First-principles data

Within r²SCAN, BaNiSn3 (space group I4mm) is found to have an elastic shear modulus of 35 GPa and a modulus of elasticity in tension of 88 GPa. Within r²SCAN, monoclinic ordered In0.5Ga0.5AlO3 (space group C2/c) is found to have an E_f of -2.5 eV per atom.